First-principles data

We ran OFR2 on Ba2SrMnS4O2 (I4/mmm) (remark: doubtful: it includes the strain energy of another functional's geometry) and found that its ΔE_f is -1.69 eV/atom.

When the (010) surface of MnCoAlB2 (Amm2) (10.1 Å film) is calculated with HSE06, the calculated E_gap is 0.00 eV.

We ran PBEsol on the (001) surface of K2ZnF4 (I4/mmm) (13.0 Å film) and found that its calculated smallest valence-to-conduction band gap at the same k-point is 5.476 eV.

We ran r2SCAN on the (0001) surface plane of V₂WMo₂ (R3̄m, rhombohedral) (8.9 Å thick film) and found that its DOS within ~0.2 eV of E_F is 0.897 states/eV per atom.

We ran PBEsol on the (001) surface of Zr2Ti2N3 (C2/m) (10.2 Å film) and found that its vacuum work function is 3.56 eV.

We ran r2SCAN+rVV10 on Mn substituting for Hf in CdI2-type HfS₂ (1/9 substitution) and found that its total magnetization of the cell is 3 μB and its maximum local spin moment is 3.168 μB.

We ran PBEsol on the (100) surface plane of USiSe (I4/mmm, tetragonal) (5.8 Å thick film) and found that its DOS within ~0.2 eV of E_F is 2.118 states/eV per atom, its spin polarization near E_F is 77.84 % and its maximum local spin moment is 1.874 μB.

When the (112̄0) surface plane of TiCoAl₂ (R3m, rhombohedral) (8.5 Å thick film) is calculated with MACE-MPA-0 (machine-learned potential), the specific surface energy is 1.38 J/m².

When In substituting for Cd (site 2 of 2) in MgCd2Hg4Te7 (P1) (1 in 4) is calculated with SCAN+rVV10, the calculated ε(lowest unoccupied) − ε(highest occupied) is 0.000 eV.

We ran r2SCAN on Ti₁₂CuNi₃ (I4/mmm, tetragonal) and found that its ΔE_f is -0.15 eV/atom.

We ran r2SCAN+SOC on Al substituting for Sn in L12 Pt₃Sn (Pm3̄m, cubic) (1/8 substitution) and found that its energy of substitution is -1.42 eV.

When a neutral Rh vacancy (next to 6 Ga, 6 Rh and 2 Sc) in ScRh4Ga3 (Pmmm) (32-atom cell, from the pure elements) is calculated with HSE06 (remark: doubtful: it includes the strain energy of another functional's geometry), the ΔE_f is 2.23 eV.

When LaAuSi (P6₃/mmc, hexagonal) is calculated with HSE06, the bulk elastic modulus is 94 GPa.

We ran r2SCAN+rVV10 on Pt substituting for Co (next to 8 Si) in VCo₃Si₅ (I4̄m2, tetragonal) (1/12 substitution) and found that its energy of substitution is -0.48 eV.

We ran PBEsol on Zr6FeCo5 (Cmmm) and found that its lowest zone-center optical phonon frequency (negative if imaginary) is 91.54 cm⁻¹.

When Ba₂PbF₆ (Immm, orthorhombic) is calculated with AM05, the calculated E_gap is 4.96 eV.

We ran r2SCAN on W4C3 (I4/mmm) and found that its a-axis lattice constant is 4.319 Å and its lattice constant c is 8.473 Å.

When Cu₂Ga₂Se₃Te (C2, monoclinic) is calculated with PET-OMAD-S+D3(BJ) (machine-learned potential), the ΔE_f is -0.32 eV/atom.

When Ba₃Zn₂NiO₆ (C2, monoclinic) is calculated with r2SCAN (remark: doubtful), the hole eff. mass (directional harmonic avg.) is 2.164 m0.

When a neutral Sb vacancy (site 1 of 2) in Sn₂Sb₂Te₅ (Cm, monoclinic) (36-atom host supercell, chemical potentials taken from the elemental phases) is calculated with BLYP (remark: doubtful: it includes the strain energy of another functional's geometry), the ΔE_f is -0.14 eV.

When the (112̄0) surface plane of SrMgPd₂ (R3̄m, rhombohedral) (6.8 Å thick film) is calculated with HSE03 (remark: doubtful: it includes the strain energy of another functional's geometry), the specific surface energy is 0.85 J/m².

When a neutral Mg vacancy (12-fold site) in Mg₃Sc₄Cu (P4/mmm, tetragonal) (32-atom supercell) is calculated with optPBE-vdW, the DOS within ~0.4 eV of E_F is 1.178 states/eV per atom.

We ran vdW-DF3-opt2 on MgLa2CoC (P4/mmm) and found that its DOS within ~0.4 eV of E_F is 0.692 states/eV per atom.

When HAlSeO5 (C2/c) is calculated with r2SCAN, the mean nearest-neighbour (NN) distance of selenium for a coordination number of 4 is 1.643 Å.

We ran r2SCAN+rVV10 on Cl substituting for S in Nb2W2STe7 (P3m1) (1 in 4) and found that its energy of substitution is 0.71 eV.

We ran TM on Ba₂Au₆Tl₃In₃ (Pm, monoclinic) and found that its DOS within ~0.4 eV of E_F is 0.380 states/eV per atom.

We ran LDA on N substituting for S in Pb₂SnSTe₂ (P3̄m1, trigonal) (1/4 substitution) and found that its energy of substitution is 2.83 eV.

We ran HSE06 on Ir substituting for Cd in CdCN₂ (R3̄m, rhombohedral) (1/8 substitution) (remark: doubtful: a missing or small moment may come from starting with too little spin, or none) and found that its total magnetization of the cell is 0.000 μB and its maximum local spin moment is 0.000 μB.

As measured, VO2 (P21/c) has a work function of 4.81 eV. We ran r2SCAN+D3(BJ)-ATM on the (110) surface plane of rutile VO₂ (6.4 Å thick film) and found that its vacuum work function is 5.54 eV.

We ran WC on Te substituting for S (site 2 of 6) in Cd₇S₆Se (R3m, rhombohedral) (1/18 substitution) (remark: doubtful: it includes the strain energy of another functional's geometry) and found that its energy of substitution is 0.72 eV.

We ran LDA on the (100) surface plane of LaYBi (P4/nmm, tetragonal) (11.5 Å thick film) and found that its calculated E_gap is 0.00 eV.

When the (110) surface plane of Ru₂PtGa₃ (P4/mmm, tetragonal) (8.6 Å thick film) is calculated with PBEsol, the vacuum work function is 4.96 eV.